Calculated properties

open-framework Si (Si24) ((100) plane strained biaxially by -1.5%) was studied in r2SCAN+rVV10, where its electron band mass equals 0.28 m₀. Experiment gives unstrained Si (phase not stated) an electron mass of 0.19 m_e (smallest effective mass).
Within DFT (PBEsol), Zr2SrBaO6 (No. 225) (under 4 GPa pressure) is found to have an electron band mass of 0.48 m₀.
Within DFT (r2SCAN), Be3ZnO4 (Amm2) (+2.25% uniaxial strain along [010], other dimensions held) is found to have an electron band mass of 0.47 m₀.
Al2YLaO6 (No. 123) was studied in DFT (PBE), where its electron band mass equals 0.52 m₀.
Al4Se3S (No. 156) was studied in r2SCAN+rVV10, where its electron band mass equals 0.49 m₀.
Within DFT (r2SCAN), K3Sb2Cl9 (No. 150) ((0001) plane strained biaxially by -1.5%) is found to have an electron band mass of 0.97 m₀.
10H-SiC (No. 156) ([1-100] axis strained by +3.6%, remaining dimensions unchanged) was studied in DFT (PBE), where its electron band mass equals 0.43 m₀. Experimentally, unstrained SiC (phase not stated) has an electron mass of 0.6 m_e.
Al3InN4 (No. 12) was studied in DFT (PBEsol), where its electron band mass equals 0.26 m₀.
Within PBE+U, SnGeSi2O8 (No. 71) is found to have an electron band mass of 0.26 m₀.
BiCl (No. 12) was studied in rev-vdW-DF2, where its electron band mass equals 0.15 m₀.
LiSiH3O3 (No. 33) was studied in PBE+D3(BJ), where its electron band mass equals 1.18 m₀.
Cd2MgGeO4 (No. 38) was studied in DFT (PBE) (remark: doubtful: the gap is so narrow that the bands may be inverted), where its electron band mass equals 0.24 m₀.